Computed values

Experiment gives BaTiO3 (P4mm) a band gap of 3.2 eV (tetragonal). When tetragonal perovskite BaTiO₃ is calculated with TPSS, the calculated band gap is 2.07 eV.